Relaxed structures from a DFT study of these cases:
- the Ru-S pair (Ru on Mo's site and S on Mo's site) in Mo (Im-3m); 108-site supercell
- Ru on Mo's site in Mo (Im-3m); 108-site supercell
- S on Mo's site in Mo (Im-3m); 108-site supercell

They can include metastable forms, forms that only their symmetry keeps from distorting, and reference structures, such as a clean host or a free molecule. Many lattices were held, and may come from another functional. Learned potentials proposed many of the starting structures, and made any amorphous part.

A supercell with Ru in place of Mo and S in place of Mo (106 Mo, 1 Ru and 1 S atoms), relaxed in r2SCAN:
108
Lattice="0 -9.4647 -9.4647 9.4647 -9.4647 0 -9.4647 -9.4647 0" pbc="T T T"
Mo 0.03 -22.09 -9.459
Mo -3.148 -18.891 -9.458
Mo -0.008 -18.942 -9.463
Mo 3.167 -15.767 -9.463
Mo 6.315 -15.805 -9.459
Mo 3.116 -12.627 -9.458
Ru -1.553 -23.686 -7.863
Mo 1.563 -23.666 -7.883
Mo -1.591 -20.555 -7.9
Mo -4.717 -20.522 -7.905
Mo 1.574 -20.508 -7.887
Mo 4.732 -20.507 -7.885
Mo -4.735 -17.353 -7.884
Mo -1.574 -17.356 -7.884
Mo 1.578 -17.353 -7.89
Mo -7.89 -17.349 -7.888
Mo 4.734 -17.348 -7.887
Mo 7.891 -17.338 -7.883
Mo -4.739 -14.198 -7.886
Mo -1.577 -14.197 -7.887
Mo 1.582 -14.201 -7.884
Mo 4.78 -14.184 -7.9
Mo -1.577 -11.036 -7.886
Mo 1.578 -11.039 -7.884
Mo -0.008 -25.231 -6.318
Mo -0.002 -22.07 -6.312
Mo 3.153 -22.083 -6.309
Mo -6.304 -18.935 -6.315
Mo -3.153 -18.942 -6.318
Mo -0.011 -18.941 -6.321
Mo 3.147 -18.921 -6.308
Mo 6.309 -18.927 -6.309
Mo -6.32 -15.781 -6.304
Mo -3.156 -15.776 -6.308
Mo 0.008 -15.782 -6.302
Mo 3.167 -15.763 -6.321
Mo 6.296 -15.772 -6.312
Mo -3.154 -12.62 -6.303
Mo 0.002 -12.619 -6.308
Mo 3.167 -12.622 -6.318
Mo 6.315 -12.625 -6.28
Mo 0.006 -9.455 -6.304
Mo -1.577 -20.508 -4.736
Mo 1.579 -20.507 -4.731
Mo -4.729 -17.353 -4.732
Mo -1.58 -17.353 -4.732
Mo 1.578 -17.352 -4.732
Mo 4.732 -17.353 -4.731
Mo -7.89 -14.196 -4.735
Mo -4.735 -14.201 -4.732
Mo -1.574 -14.201 -4.728
Mo 1.578 -14.194 -4.732
Mo 4.734 -14.198 -4.736
Mo 7.891 -14.201 -4.746
Mo -4.738 -11.037 -4.73
Mo -1.574 -11.039 -4.732
Mo 1.578 -11.046 -4.732
Mo 4.728 -11.038 -4.735
Mo -1.578 -7.884 -4.735
Mo 1.581 -7.891 -4.729
Mo 0 -22.083 -3.157
Mo 0.002 -18.921 -3.163
Mo 3.15 -18.924 -3.16
Mo 3.146 -15.777 -3.163
Mo 6.309 -15.775 -3.157
Mo -6.307 -12.619 -3.152
Mo -3.148 -12.627 -3.194
Mo 3.154 -12.618 -3.156
Mo 6.309 -12.619 -3.163
Mo -3.156 -9.467 -3.152
Mo 3.147 -9.457 -3.162
Mo 6.308 -9.464 -3.156
Mo 0.006 -6.316 -3.165
Mo -6.304 -15.769 -3.149
Mo -3.153 -15.767 -3.143
Mo -0.011 -15.763 -3.143
Mo -0.008 -12.622 -3.143
Mo -0.005 -9.47 -3.149
Mo 1.579 -17.353 -1.577
Mo -1.577 -17.348 -1.576
Mo -4.717 -14.179 -1.563
Mo 1.574 -14.198 -1.576
Mo 4.732 -14.199 -1.577
Mo -1.595 -11.057 -1.563
Mo -7.885 -11.037 -1.583
Mo -4.727 -11.047 -1.572
Mo 1.575 -11.038 -1.582
Mo 4.73 -11.04 -1.579
Mo 7.889 -11.042 -1.577
Mo -4.738 -7.889 -1.583
Mo -1.574 -7.888 -1.58
Mo 1.578 -7.888 -1.574
Mo 4.728 -7.885 -1.582
Mo -1.577 -4.733 -1.584
Mo 1.578 -4.736 -1.58
Mo -1.591 -14.184 -1.53
S -3.286 -12.489 -0.131
Mo 0 -18.927 -0.001
Mo -0.002 -15.772 -0.014
Mo 3.153 -15.775 -0.001
Mo 3.146 -12.619 -0.001
Mo -6.307 -9.467 -0.001
Mo 3.154 -9.464 -0.002
Mo 6.309 -9.456 -0.001
Mo -3.154 -6.316 0.001
Mo 0.002 -6.311 -0.001
Mo -3.155 -3.155 0
Mo 0.007 -3.155 0.001

A supercell with Ru in place of Mo and S in place of Mo (106 Mo, 1 Ru and 1 S atoms), relaxed in r2SCAN:
108
Lattice="0 -9.4647 -9.4647 9.4647 -9.4647 0 -9.4647 -9.4647 0" pbc="T T T"
Mo 3.152 -22.086 -9.463
Mo 3.155 -18.93 -9.462
Mo 6.312 -18.926 -9.463
Mo -6.312 -15.775 -9.463
Mo -3.153 -15.785 -9.463
Mo -3.152 -12.622 -9.462
Mo 0.01 -12.621 -9.463
Mo 0.001 -9.462 -9.463
S -3.039 -22.201 -9.348
Mo 1.546 -23.666 -7.883
Ru -1.628 -23.611 -7.938
Mo -1.596 -20.571 -7.905
Mo -4.719 -20.521 -7.893
Mo 1.575 -20.504 -7.884
Mo 4.732 -20.507 -7.886
Mo -7.889 -17.35 -7.893
Mo -4.734 -17.353 -7.885
Mo -1.575 -17.367 -7.885
Mo 1.576 -17.35 -7.892
Mo 4.729 -17.349 -7.884
Mo 7.891 -17.321 -7.883
Mo -4.741 -14.198 -7.886
Mo -1.574 -14.2 -7.884
Mo 1.592 -14.199 -7.885
Mo 4.796 -14.179 -7.905
Mo -1.576 -11.033 -7.886
Mo 1.578 -11.041 -7.885
Mo -0.004 -25.236 -6.313
Mo -0.003 -22.072 -6.313
Mo -6.302 -18.937 -6.321
Mo -3.155 -18.939 -6.32
Mo -0.007 -18.933 -6.317
Mo 3.149 -18.923 -6.304
Mo -6.318 -15.783 -6.302
Mo -3.155 -15.776 -6.309
Mo 0.005 -15.779 -6.305
Mo 3.159 -15.767 -6.317
Mo 6.298 -15.772 -6.313
Mo -6.312 -12.622 -6.309
Mo -3.153 -12.621 -6.3
Mo 0.001 -12.62 -6.309
Mo 3.164 -12.62 -6.32
Mo -3.153 -9.462 -6.309
Mo 0.008 -9.456 -6.302
Mo 6.296 -12.606 -6.25
Mo 7.891 -14.201 -4.763
Mo -1.574 -20.504 -4.735
Mo 1.58 -20.505 -4.729
Mo -4.732 -17.351 -4.733
Mo -1.582 -17.35 -4.734
Mo 4.731 -17.355 -4.729
Mo 1.575 -17.35 -4.735
Mo -7.889 -14.192 -4.734
Mo -4.734 -14.199 -4.732
Mo -1.575 -14.199 -4.718
Mo 1.576 -14.192 -4.734
Mo 4.729 -14.2 -4.735
Mo -4.736 -11.039 -4.74
Mo -1.575 -11.041 -4.732
Mo 1.577 -11.042 -4.733
Mo 4.726 -11.036 -4.723
Mo -1.583 -7.886 -4.734
Mo 1.576 -7.886 -4.733
Mo -3.153 -18.93 -3.155
Mo 0.006 -18.923 -3.161
Mo -0.007 -15.767 -3.151
Mo 3.149 -15.781 -3.161
Mo -6.307 -12.619 -3.152
Mo -3.165 -12.609 -3.174
Mo 3.155 -12.622 -3.155
Mo 6.312 -12.621 -3.158
Mo -3.155 -9.468 -3.152
Mo 3.148 -9.458 -3.162
Mo -3.153 -6.31 -3.157
Mo 0.008 -6.318 -3.163
Mo 0.001 -3.157 -3.157
Mo -6.302 -15.764 -3.147
Mo -3.155 -15.765 -3.146
Mo -0.01 -12.62 -3.146
Mo -6.301 -9.473 -3.146
Mo -0.011 -9.472 -3.147
Mo 1.58 -17.355 -1.579
Mo -1.574 -17.349 -1.581
Mo -4.719 -14.192 -1.564
Mo 1.575 -14.2 -1.581
Mo 4.732 -14.198 -1.577
Mo -1.583 -11.056 -1.564
Mo -7.895 -11.039 -1.581
Mo -4.741 -11.033 -1.586
Mo 1.587 -11.036 -1.584
Mo 4.734 -11.044 -1.575
Mo 7.888 -11.042 -1.577
Mo -4.736 -7.88 -1.581
Mo -1.575 -7.888 -1.579
Mo 1.577 -7.887 -1.577
Mo 4.726 -7.897 -1.584
Mo -1.576 -4.734 -1.586
Mo 1.578 -4.735 -1.579
Mo -1.596 -14.179 -1.514
Mo -0.003 -15.772 -0.012
Mo -6.329 -12.609 -0.011
Mo 0.06 -12.606 -0.013
Mo -6.307 -9.468 0
Mo -0.01 -9.474 0
Mo -3.165 -9.446 -0.011
Mo 6.296 -6.37 -0.013
Mo 0.001 -6.311 0
Mo 3.164 -6.3 0

A supercell with Ru in place of Mo and S in place of Mo (106 Mo, 1 Ru and 1 S atoms), relaxed in r2SCAN:
108
Lattice="0 -9.4647 -9.4647 9.4647 -9.4647 0 -9.4647 -9.4647 0" pbc="T T T"
Mo -3.154 -18.93 -9.462
Mo 6.311 -18.929 -9.462
Mo 0.026 -25.211 -9.426
Mo 0.026 -22.113 -9.426
Ru -1.729 -23.662 -7.9
Mo -4.73 -20.51 -7.887
Mo -1.575 -20.548 -7.888
Mo 1.582 -20.484 -7.897
Mo 4.728 -20.512 -7.888
Mo -7.882 -17.375 -7.897
Mo -1.577 -17.365 -7.886
Mo 1.574 -17.363 -7.887
Mo -4.736 -17.347 -7.888
Mo 4.734 -17.349 -7.887
Mo 7.89 -17.311 -7.888
Mo -4.704 -14.197 -7.899
Mo -1.584 -14.197 -7.886
Mo 1.58 -14.197 -7.887
Mo 4.742 -14.197 -7.887
Mo -1.577 -11.029 -7.886
Mo 1.574 -11.032 -7.887
S 1.536 -23.662 -7.762
Mo 0.027 -25.202 -6.339
Mo 0.027 -22.121 -6.339
Mo 3.144 -22.095 -6.319
Mo -3.155 -18.929 -6.314
Mo -0.004 -18.944 -6.307
Mo 3.155 -18.932 -6.307
Mo 6.309 -18.929 -6.314
Mo -6.321 -15.764 -6.319
Mo -3.155 -15.776 -6.307
Mo -0.003 -15.779 -6.306
Mo 3.152 -15.775 -6.31
Mo 6.302 -15.79 -6.293
Mo -3.155 -12.618 -6.307
Mo -0.003 -12.615 -6.306
Mo 3.152 -12.619 -6.31
Mo 6.302 -12.604 -6.293
Mo 3.155 -9.462 -6.307
Mo -0.004 -9.45 -6.307
Mo 7.887 -14.197 -4.773
Mo -1.577 -20.516 -4.743
Mo 1.576 -20.509 -4.737
Mo -1.585 -17.358 -4.724
Mo 1.573 -17.353 -4.732
Mo 4.728 -17.363 -4.721
Mo -4.737 -17.346 -4.74
Mo -7.884 -14.197 -4.699
Mo -4.737 -14.197 -4.74
Mo -1.577 -14.197 -4.72
Mo 1.573 -14.197 -4.719
Mo 4.733 -14.197 -4.736
Mo -4.737 -11.048 -4.74
Mo -1.585 -11.036 -4.724
Mo 1.573 -11.041 -4.732
Mo 4.728 -11.031 -4.721
Mo -1.577 -7.878 -4.743
Mo 1.576 -7.885 -4.737
Mo -0.005 -22.081 -3.166
Mo -3.153 -18.928 -3.156
Mo 0.002 -18.928 -3.154
Mo 3.152 -18.929 -3.155
Mo -3.153 -15.771 -3.154
Mo 3.155 -15.777 -3.157
Mo 6.309 -15.772 -3.155
Mo -6.308 -12.616 -3.155
Mo -3.153 -12.624 -3.154
Mo 3.155 -12.617 -3.157
Mo 6.309 -12.622 -3.155
Mo -3.153 -9.466 -3.156
Mo 0.002 -9.466 -3.154
Mo 3.152 -9.465 -3.155
Mo -0.005 -6.313 -3.166
Mo 3.156 -6.313 -3.155
Mo -0.002 -15.775 -3.14
Mo -0.002 -12.619 -3.14
Mo -1.57 -17.336 -1.563
Mo 1.576 -17.349 -1.576
Mo -4.73 -14.197 -1.575
Mo 1.584 -14.197 -1.587
Mo 4.729 -14.197 -1.574
Mo -1.57 -11.058 -1.563
Mo 4.725 -11.052 -1.569
Mo -7.891 -11.041 -1.579
Mo -4.734 -11.03 -1.589
Mo 1.576 -11.045 -1.576
Mo 7.879 -11.033 -1.584
Mo -4.74 -7.877 -1.569
Mo -1.586 -7.896 -1.584
Mo 1.574 -7.888 -1.579
Mo 4.731 -7.899 -1.589
Mo -1.577 -4.732 -1.591
Mo 1.574 -4.732 -1.586
Mo -1.572 -14.197 -1.537
Mo -0.003 -18.919 -0.001
Mo -3.168 -12.603 -0.015
Mo 3.161 -12.616 -0.001
Mo -6.308 -9.469 -0.003
Mo -0.003 -9.475 -0.001
Mo 3.156 -9.46 -0.003
Mo -6.304 -6.313 -0.001
Mo -3.148 -6.312 -0.002
Mo -0.002 -6.313 -0.003
Mo 3.152 -6.309 -0.001
Mo 6.297 -6.326 -0.015
Mo -3.148 -3.153 -0.002
Mo -0.002 -3.152 -0.003
Mo 3.152 -3.156 -0.001

A supercell with Ru in place of Mo and S in place of Mo (106 Mo, 1 Ru and 1 S atoms), relaxed in r2SCAN:
108
Lattice="0 -9.4647 -9.4647 9.4647 -9.4647 0 -9.4647 -9.4647 0" pbc="T T T"
Mo -6.301 -22.075 -9.458
Mo -3.164 -18.938 -9.458
Mo 0 -15.775 -9.46
Mo -3.155 -12.62 -9.464
Mo -6.302 -18.937 -9.446
Ru -1.578 -23.662 -7.888
Mo 1.549 -23.662 -7.887
Mo -1.562 -20.55 -7.893
Mo 1.564 -20.51 -7.886
Mo 4.732 -20.506 -7.887
Mo -7.888 -17.352 -7.888
Mo -1.585 -17.372 -7.887
Mo 1.576 -17.35 -7.886
Mo -4.724 -17.312 -7.892
Mo 4.735 -17.339 -7.886
Mo 7.887 -17.324 -7.887
Mo -4.741 -14.202 -7.887
Mo -1.576 -14.199 -7.887
Mo 1.598 -14.189 -7.887
Mo 4.775 -14.213 -7.893
Mo 1.537 -11.05 -7.892
Mo -1.573 -11.033 -7.887
S -4.863 -20.377 -7.819
Mo 0.01 -22.079 -6.301
Mo -6.306 -18.933 -6.318
Mo -3.175 -18.944 -6.32
Mo -0.006 -18.931 -6.308
Mo 3.153 -18.928 -6.309
Mo -6.317 -15.775 -6.306
Mo -3.152 -15.772 -6.307
Mo 0 -15.774 -6.315
Mo 3.156 -15.769 -6.308
Mo 6.305 -15.784 -6.301
Mo -6.311 -12.62 -6.31
Mo -3.154 -12.621 -6.312
Mo -0.002 -12.622 -6.307
Mo 3.169 -12.599 -6.32
Mo 6.3 -12.61 -6.296
Mo -3.154 -9.463 -6.31
Mo 0 -9.458 -6.306
Mo 0.008 -6.317 -6.306
Mo 7.877 -14.187 -4.777
Mo -1.584 -20.513 -4.745
Mo 1.579 -20.502 -4.729
Mo -4.733 -17.357 -4.737
Mo -1.584 -17.361 -4.742
Mo 4.728 -17.354 -4.729
Mo 1.57 -17.345 -4.727
Mo -7.899 -14.202 -4.726
Mo -4.733 -14.198 -4.732
Mo -1.569 -14.205 -4.715
Mo 1.586 -14.191 -4.742
Mo 4.738 -14.191 -4.745
Mo -4.734 -11.04 -4.725
Mo -1.577 -11.042 -4.732
Mo 1.582 -11.042 -4.737
Mo 4.737 -11.047 -4.695
Mo -1.573 -7.876 -4.726
Mo 1.579 -7.889 -4.728
Mo 0 -22.083 -3.158
Mo -3.152 -18.926 -3.155
Mo -0.001 -18.934 -3.157
Mo -6.306 -15.772 -3.152
Mo -3.156 -15.774 -3.152
Mo 0.001 -15.775 -3.156
Mo 3.159 -15.773 -3.157
Mo 6.308 -15.775 -3.158
Mo -6.311 -12.622 -3.156
Mo -3.152 -12.623 -3.16
Mo 0 -12.619 -3.152
Mo 3.152 -12.623 -3.155
Mo 6.313 -12.623 -3.151
Mo -6.313 -9.462 -3.151
Mo -3.153 -9.463 -3.156
Mo -0.003 -9.469 -3.152
Mo 3.15 -9.46 -3.157
Mo 0 -6.31 -3.155
Mo 1.585 -17.359 -1.577
Mo -1.571 -17.341 -1.583
Mo -4.726 -14.192 -1.568
Mo 1.566 -14.204 -1.583
Mo 4.733 -14.198 -1.579
Mo -7.88 -11.042 -1.572
Mo -4.726 -11.048 -1.602
Mo -1.583 -11.048 -1.568
Mo 1.58 -11.038 -1.581
Mo 4.731 -11.041 -1.583
Mo 7.888 -11.042 -1.579
Mo -4.732 -7.895 -1.572
Mo -1.587 -7.9 -1.566
Mo 1.569 -7.879 -1.581
Mo 4.728 -7.889 -1.581
Mo -1.568 -4.742 -1.595
Mo 1.59 -4.723 -1.566
Mo -1.588 -14.186 -1.534
Mo -0.001 -18.924 -0.003
Mo 0.009 -15.783 -0.006
Mo 3.149 -15.773 -0.003
Mo -3.157 -12.618 -0.021
Mo 0.014 -12.615 -0.009
Mo 3.154 -12.62 -0.001
Mo -0.002 -9.466 0
Mo 3.154 -9.464 0.001
Mo 6.31 -9.464 -0.001
Mo -3.152 -6.304 -0.003
Mo 3.157 -6.308 0
Mo 6.305 -6.323 -0.009
Mo -0.005 -3.158 -0.003
